Relaxed structures from a DFT study of Nb on Si's site at the Si core of the Lomer edge dislocation in SiC (F-43m)

They can include metastable forms and reference structures, such as a clean host or a free molecule. Learned potentials proposed many of the starting structures, and made any amorphous part.

The defect in the dipole's cell (C280NbSi279, net moment 1 μB), relaxed in r2SCAN:
560
Lattice="15.3561 -15.482 -1.5404 15.3562 15.482 1.5401 0 0 12.3218" pbc="T T T"
Si 15.305 -13.824 0
C 13.911 -12.653 0
C 16.959 -12.728 0
Si 15.746 -9.397 0
Si 18.827 -9.445 0
Si 12.736 -9.318 0
Si 9.729 -9.206 0
C 20.436 -8.361 -0.002
C 14.275 -8.263 0
C 17.313 -8.306 0
C 8.188 -8.192 0
C 11.27 -8.205 0
Si 6.647 -5.159 0.001
Si 9.724 -5.156 -0.001
Si 12.731 -5.065 -0.001
Si 15.731 -4.987 0
Si 18.822 -4.951 0
Si 21.966 -4.883 0
Si 25.12 -4.881 0
C 8.184 -4.171 0
C 5.173 -4.061 0.003
C 11.192 -4.05 -0.001
C 14.163 -3.903 0
C 17.216 -3.861 0
C 20.34 -3.793 0
C 26.745 -3.793 0
C 23.542 -3.696 0
Si 7.001 -1.046 -0.001
Si 9.328 -1.015 -0.006
Si 4.135 -0.708 0.016
Si 12.2 -0.67 0
Si 1.106 -0.592 0.002
Si 15.255 -0.582 0
Si 18.359 -0.516 0
Si 28.722 -0.519 0
Si 21.552 -0.366 0
Si 25.532 -0.366 0
C 5.788 0.315 0.099
C 15.061 -14.909 1.541
Si 14.071 -11.564 1.54
Si 17.118 -11.633 1.54
C 18.755 -10.559 1.542
C 15.661 -10.489 1.54
C 12.676 -10.373 1.54
Si 8.188 -7.18 1.54
Si 11.272 -7.183 1.54
Si 14.285 -7.193 1.54
Si 17.324 -7.193 1.54
Si 20.437 -7.209 1.539
Si 23.544 -7.21 1.54
C 6.641 -6.174 1.54
C 9.734 -6.172 1.539
C 12.776 -6.113 1.539
C 15.787 -6.081 1.54
C 18.868 -6.078 1.54
C 21.989 -6.039 1.54
Si 8.189 -3.171 1.541
Si 5.243 -3.02 1.544
Si 11.12 -3.005 1.538
Si 14.041 -2.819 1.54
Si 17.098 -2.759 1.54
Si 20.257 -2.668 1.54
Si 26.826 -2.668 1.541
Si 23.542 -2.54 1.54
C 6.769 -2.052 1.549
C 9.597 -2.033 1.534
C 12.447 -1.754 1.54
C 15.467 -1.67 1.54
C 18.562 -1.613 1.54
C 28.521 -1.615 1.541
C 21.772 -1.482 1.54
C 25.311 -1.482 1.54
Si 10.152 1.44 1.539
Si 3.029 1.587 1.539
Si 13.336 1.599 1.54
Si 16.423 1.661 1.54
Si 19.442 1.757 1.54
Si 27.644 1.757 1.54
Si 22.256 2.085 1.54
Si 24.832 2.085 1.54
C 8.214 2.413 1.532
C 4.758 2.658 1.548
C 11.608 2.659 1.54
C 14.771 2.758 1.54
C 17.82 2.83 1.54
C 20.703 3.048 1.54
C 26.385 3.049 1.54
C 23.544 3.322 1.54
Si 6.63 5.936 1.537
Si 9.771 5.958 1.547
Si 12.913 6.044 1.543
Si 15.989 6.086 1.541
Si 18.997 6.164 1.54
Si 22.004 6.276 1.54
C 8.193 7.108 1.54
C 11.31 7.138 1.545
C 14.423 7.18 1.542
C 17.458 7.219 1.541
C 20.463 7.277 1.541
Si 18.991 10.408 1.542
Si 12.909 10.533 1.541
Si 15.994 10.489 1.541
C 14.511 11.619 1.541
C 17.558 11.569 1.542
C 3.906 -1.78 1.553
Si 6.181 1.421 1.569
Si 15.309 -13.823 3.081
C 13.913 -12.653 3.081
C 16.964 -12.727 3.081
Si 15.745 -9.396 3.081
Si 18.824 -9.441 3.081
Si 12.736 -9.318 3.08
Si 9.729 -9.206 3.08
C 20.432 -8.357 3.081
C 14.275 -8.262 3.08
C 17.311 -8.303 3.081
C 8.189 -8.193 3.08
C 11.27 -8.204 3.08
Si 6.65 -5.16 3.081
Si 9.727 -5.158 3.08
Si 12.733 -5.066 3.08
Si 15.732 -4.988 3.081
Si 18.822 -4.951 3.081
Si 21.966 -4.883 3.081
Si 25.12 -4.881 3.081
C 8.189 -4.173 3.081
C 5.177 -4.061 3.082
C 11.194 -4.051 3.078
C 14.165 -3.904 3.08
C 17.217 -3.862 3.081
C 20.34 -3.793 3.081
C 26.745 -3.792 3.081
C 23.542 -3.695 3.081
Si 7.034 -1.037 3.085
Si 9.335 -1.031 3.081
Si 4.163 -0.688 3.084
Si 12.201 -0.674 3.081
Si 1.116 -0.589 3.081
Si 15.254 -0.583 3.081
Si 18.358 -0.517 3.081
Si 28.727 -0.518 3.081
Si 21.552 -0.366 3.081
Si 25.533 -0.366 3.081
C 5.886 0.371 3.103
C 10.482 0.381 3.081
C 2.79 0.509 3.082
C 13.581 0.516 3.081
C 16.668 0.576 3.081
C 19.764 0.672 3.081
C 27.322 0.672 3.081
C 22.726 1.068 3.081
C 24.362 1.069 3.081
Si 8.192 3.577 3.079
Si 4.9 3.764 3.084
Si 11.474 3.764 3.081
Si 14.613 3.851 3.081
Si 17.661 3.918 3.081
Si 20.611 4.1 3.081
Si 26.478 4.101 3.08
Si 23.545 4.288 3.08
C 6.597 4.778 3.079
C 9.785 4.786 3.081
C 12.977 4.923 3.081
C 16.071 4.993 3.081
C 19.057 5.109 3.081
C 22.015 5.27 3.08
C 25.074 5.271 3.08
Si 11.301 8.282 3.083
Si 14.407 8.289 3.082
Si 17.444 8.285 3.081
Si 20.46 8.297 3.081
C 9.743 9.445 3.081
C 12.865 9.409 3.082
C 15.942 9.398 3.082
C 18.953 9.363 3.082
Si 17.675 12.648 3.087
Si 14.627 12.72 3.082
C 16.255 13.804 3.082
C 15.061 -14.909 4.621
Si 14.071 -11.564 4.621
Si 17.118 -11.633 4.621
C 18.755 -10.559 4.619
C 15.661 -10.489 4.621
C 12.676 -10.373 4.621
Si 8.189 -7.181 4.621
Si 11.273 -7.184 4.621
Si 14.285 -7.193 4.621
Si 17.324 -7.193 4.621
Si 20.437 -7.209 4.622
Si 23.545 -7.21 4.621
C 6.643 -6.174 4.621
C 9.736 -6.173 4.621
C 12.776 -6.113 4.621
C 15.787 -6.081 4.621
C 18.868 -6.078 4.622
C 21.989 -6.039 4.621
Si 8.188 -3.171 4.621
Si 5.248 -3.019 4.621
Si 11.124 -3.01 4.621
Si 14.042 -2.819 4.621
Si 17.098 -2.759 4.621
Si 20.257 -2.669 4.621
Si 26.828 -2.668 4.621
Si 23.542 -2.54 4.621
C 6.769 -2.05 4.621
C 9.602 -2.042 4.621
C 3.922 -1.767 4.621
C 12.447 -1.755 4.621
C 15.467 -1.67 4.621
C 18.561 -1.613 4.621
C 28.524 -1.614 4.621
C 21.772 -1.482 4.621
C 25.313 -1.482 4.621
Si 6.23 1.437 4.621
Si 10.146 1.438 4.621
Si 3.042 1.595 4.621
Si 13.332 1.599 4.621
Si 16.421 1.662 4.621
Si 19.441 1.758 4.621
Si 27.646 1.757 4.621
Si 22.256 2.085 4.621
Si 24.833 2.085 4.621
C 8.19 2.409 4.621
C 4.775 2.656 4.621
C 11.601 2.658 4.621
C 14.767 2.758 4.621
C 17.819 2.83 4.621
C 20.703 3.048 4.621
C 26.386 3.049 4.621
C 23.544 3.322 4.621
Si 6.623 5.942 4.621
Si 9.757 5.946 4.621
Si 12.907 6.04 4.621
Si 15.986 6.085 4.621
Si 18.996 6.163 4.621
Si 22.004 6.276 4.621
C 8.188 7.108 4.621
C 11.302 7.13 4.621
C 14.419 7.177 4.621
C 17.456 7.217 4.621
C 20.463 7.276 4.621
Si 18.994 10.408 4.622
Si 12.91 10.534 4.621
Si 15.995 10.489 4.622
C 14.513 11.62 4.622
C 17.559 11.567 4.624
C 5.886 0.371 6.139
Si 15.304 -13.824 6.162
C 13.911 -12.653 6.161
C 16.959 -12.728 6.161
Si 15.746 -9.397 6.162
Si 18.827 -9.445 6.161
Si 12.737 -9.318 6.161
Si 9.73 -9.206 6.161
C 20.436 -8.361 6.163
C 14.275 -8.262 6.161
C 17.313 -8.306 6.162
C 8.189 -8.192 6.161
C 11.27 -8.204 6.161
Si 6.651 -5.16 6.161
Si 9.727 -5.158 6.161
Si 12.733 -5.066 6.162
Si 15.732 -4.988 6.161
Si 18.822 -4.951 6.162
Si 21.967 -4.883 6.161
Si 25.12 -4.882 6.161
C 8.189 -4.174 6.161
C 5.177 -4.062 6.159
C 11.194 -4.051 6.163
C 14.165 -3.904 6.161
C 17.217 -3.861 6.161
C 20.34 -3.793 6.161
C 26.745 -3.793 6.161
C 23.543 -3.696 6.161
Si 7.034 -1.037 6.156
Si 9.336 -1.031 6.161
Si 4.163 -0.688 6.158
Si 12.201 -0.674 6.161
Si 1.116 -0.589 6.161
Si 15.253 -0.582 6.161
Si 18.358 -0.516 6.161
Si 28.727 -0.518 6.161
Si 21.552 -0.366 6.161
Si 25.533 -0.366 6.161
C 10.482 0.381 6.161
C 2.79 0.509 6.16
C 13.581 0.516 6.161
C 16.668 0.576 6.161
C 19.764 0.672 6.161
C 27.322 0.672 6.161
C 22.726 1.068 6.161
C 24.362 1.069 6.161
Si 8.193 3.577 6.163
Si 4.9 3.764 6.158
Si 11.474 3.764 6.161
Si 14.613 3.851 6.161
Si 17.661 3.918 6.161
Si 20.611 4.1 6.161
Si 26.478 4.101 6.161
Si 23.545 4.288 6.161
C 6.597 4.778 6.162
C 9.785 4.786 6.161
C 12.977 4.923 6.161
C 16.071 4.993 6.161
C 19.057 5.109 6.161
C 22.015 5.27 6.161
C 25.074 5.271 6.161
Si 11.301 8.282 6.159
Si 14.407 8.288 6.16
Si 17.445 8.285 6.161
Si 20.461 8.296 6.161
C 9.743 9.445 6.161
C 12.866 9.408 6.16
C 15.942 9.396 6.16
C 18.954 9.362 6.161
Si 14.63 12.721 6.161
Si 17.683 12.653 6.161
C 16.261 13.807 6.161
C 15.052 -14.911 7.701
Si 14.07 -11.565 7.702
Si 17.116 -11.639 7.704
C 18.76 -10.565 7.701
C 15.662 -10.49 7.702
C 12.676 -10.373 7.701
Si 8.188 -7.18 7.702
Si 11.272 -7.183 7.702
Si 14.286 -7.193 7.702
Si 17.325 -7.194 7.702
Si 20.438 -7.209 7.702
Si 23.547 -7.21 7.701
C 6.642 -6.174 7.701
C 9.734 -6.172 7.702
C 12.776 -6.114 7.702
C 15.788 -6.082 7.702
C 18.869 -6.078 7.702
C 21.99 -6.04 7.701
Si 8.189 -3.171 7.701
Si 5.243 -3.02 7.698
Si 11.12 -3.005 7.704
Si 14.041 -2.819 7.701
Si 17.098 -2.759 7.701
Si 20.257 -2.668 7.701
Si 26.827 -2.669 7.701
Si 23.542 -2.54 7.701
C 6.769 -2.053 7.693
C 9.597 -2.034 7.707
C 3.906 -1.78 7.689
C 12.447 -1.754 7.702
C 15.467 -1.67 7.701
C 18.562 -1.613 7.701
C 28.521 -1.615 7.701
C 21.773 -1.482 7.701
C 25.312 -1.482 7.701
Si 6.18 1.42 7.673
Si 10.152 1.44 7.703
Si 3.029 1.587 7.703
Si 13.336 1.599 7.702
Si 16.423 1.662 7.701
Si 19.442 1.758 7.701
Si 27.644 1.757 7.701
Si 22.256 2.085 7.701
Si 24.832 2.085 7.701
C 8.214 2.413 7.709
C 4.758 2.657 7.694
C 11.608 2.659 7.702
C 14.771 2.758 7.701
C 17.82 2.83 7.701
C 20.703 3.048 7.701
C 26.385 3.049 7.701
C 23.544 3.322 7.701
Si 6.63 5.935 7.705
Si 9.771 5.958 7.695
Si 12.912 6.044 7.699
Si 15.989 6.086 7.701
Si 18.997 6.163 7.701
Si 22.005 6.276 7.701
C 8.193 7.108 7.701
C 11.31 7.138 7.696
C 14.423 7.179 7.7
C 17.458 7.218 7.701
C 20.464 7.276 7.701
Si 18.994 10.408 7.7
Si 12.909 10.533 7.7
Si 15.995 10.488 7.699
C 14.512 11.619 7.7
C 17.559 11.566 7.698
C 5.788 0.314 9.143
Si 15.298 -13.825 9.242
C 13.906 -12.654 9.242
C 16.945 -12.736 9.242
Si 15.746 -9.397 9.242
Si 18.829 -9.446 9.242
Si 12.737 -9.318 9.242
Si 9.729 -9.206 9.242
C 20.437 -8.361 9.241
C 14.276 -8.263 9.242
C 17.315 -8.307 9.242
C 8.189 -8.192 9.242
C 11.27 -8.205 9.242
Si 6.647 -5.159 9.241
Si 9.724 -5.156 9.242
Si 12.732 -5.066 9.242
Si 15.731 -4.988 9.242
Si 18.822 -4.951 9.241
Si 21.967 -4.883 9.241
Si 25.121 -4.882 9.241
C 8.184 -4.171 9.242
C 5.173 -4.061 9.239
C 11.192 -4.05 9.243
C 14.164 -3.903 9.242
C 17.216 -3.861 9.241
C 20.34 -3.793 9.241
C 26.745 -3.793 9.241
C 23.543 -3.696 9.241
Si 7 -1.046 9.243
Si 9.327 -1.015 9.247
Si 4.136 -0.707 9.226
Si 12.2 -0.67 9.242
Si 1.106 -0.592 9.24
Si 15.255 -0.582 9.241
Si 18.359 -0.516 9.241
Si 28.722 -0.519 9.241
Si 21.552 -0.366 9.241
Si 25.532 -0.367 9.241
C 10.489 0.387 9.246
C 2.769 0.498 9.238
C 13.586 0.517 9.242
C 16.671 0.575 9.242
C 19.765 0.672 9.241
C 27.319 0.671 9.241
C 22.725 1.068 9.241
C 24.361 1.068 9.241
Si 8.272 3.598 9.243
Si 4.905 3.749 9.24
Si 11.499 3.769 9.241
Si 14.623 3.852 9.242
Si 17.665 3.918 9.242
Si 20.613 4.1 9.242
Si 26.477 4.101 9.242
Si 23.545 4.288 9.242
C 9.82 4.814 9.23
C 12.992 4.93 9.239
C 16.077 4.995 9.241
C 19.059 5.109 9.241
C 22.016 5.271 9.242
C 25.074 5.271 9.241
Si 11.303 8.282 9.24
Si 14.409 8.289 9.241
Si 17.445 8.285 9.241
Si 20.46 8.297 9.241
C 9.744 9.445 9.241
C 12.867 9.408 9.241
C 15.943 9.398 9.241
C 18.953 9.363 9.24
Si 17.675 12.648 9.236
Si 14.627 12.719 9.241
C 16.255 13.804 9.24
C 6.616 4.763 9.25
C 15.052 -14.911 10.782
Si 14.07 -11.565 10.781
Si 17.116 -11.639 10.779
C 18.759 -10.565 10.782
C 15.662 -10.49 10.781
C 12.676 -10.373 10.782
Si 8.188 -7.18 10.782
Si 11.271 -7.183 10.782
Si 14.286 -7.193 10.782
Si 17.325 -7.194 10.781
Si 20.438 -7.209 10.781
Si 23.547 -7.21 10.782
C 6.641 -6.173 10.782
C 9.733 -6.172 10.782
C 12.776 -6.114 10.782
C 15.788 -6.082 10.781
C 18.869 -6.078 10.781
C 21.99 -6.04 10.781
Si 8.179 -3.168 10.782
Si 5.232 -3.025 10.782
Si 11.116 -3.004 10.782
Si 14.039 -2.818 10.782
Si 17.097 -2.759 10.782
Si 20.257 -2.668 10.782
Si 26.826 -2.669 10.782
Si 23.542 -2.54 10.782
C 6.75 -2.054 10.782
C 9.589 -2.033 10.782
C 3.906 -1.773 10.782
C 12.443 -1.753 10.782
C 15.466 -1.67 10.782
C 18.561 -1.613 10.782
C 28.519 -1.615 10.782
C 21.773 -1.482 10.782
C 25.31 -1.482 10.782
Nb 6.445 1.455 10.783
Si 10.203 1.481 10.782
Si 3.016 1.576 10.782
Si 13.353 1.606 10.782
Si 16.43 1.663 10.782
Si 19.445 1.758 10.782
Si 27.642 1.757 10.782
Si 22.256 2.085 10.782
Si 24.832 2.085 10.782
C 8.457 2.478 10.782
C 4.702 2.633 10.782
C 11.662 2.666 10.782
C 14.787 2.759 10.782
C 17.826 2.83 10.782
C 20.705 3.049 10.782
C 26.383 3.049 10.782
C 23.544 3.322 10.782
Si 6.632 5.935 10.782
Si 9.775 5.959 10.782
Si 12.916 6.044 10.782
Si 15.991 6.086 10.782
Si 18.998 6.164 10.782
Si 22.004 6.276 10.782
C 8.195 7.107 10.782
C 11.313 7.137 10.782
C 14.426 7.181 10.782
C 17.459 7.219 10.782
C 20.464 7.277 10.782
Si 18.991 10.408 10.78
Si 12.909 10.533 10.782
Si 15.994 10.489 10.781
C 14.511 11.619 10.781
C 17.558 11.569 10.78
C 10.489 0.387 12.318
C 2.769 0.499 12.325
C 13.586 0.517 12.321
C 16.671 0.575 12.322
C 19.765 0.672 12.322
C 27.318 0.671 12.322
C 22.725 1.068 12.322
C 24.361 1.068 12.322
Si 8.271 3.598 12.32
Si 4.905 3.75 12.324
Si 11.499 3.769 12.323
Si 14.623 3.852 12.322
Si 17.665 3.918 12.322
Si 20.613 4.1 12.322
Si 26.477 4.101 12.322
Si 23.545 4.288 12.322
C 6.616 4.763 12.313
C 9.82 4.814 12.334
C 12.992 4.93 12.324
C 16.077 4.995 12.323
C 19.059 5.109 12.322
C 22.016 5.271 12.322
C 25.074 5.271 12.322
Si 11.302 8.282 12.324
Si 14.409 8.29 12.323
Si 17.445 8.286 12.322
Si 20.46 8.297 12.322
C 9.744 9.445 12.322
C 12.866 9.409 12.323
C 15.943 9.398 12.322
C 18.953 9.364 12.322
Si 17.674 12.65 12.322
Si 14.625 12.719 12.322
C 16.251 13.804 12.322
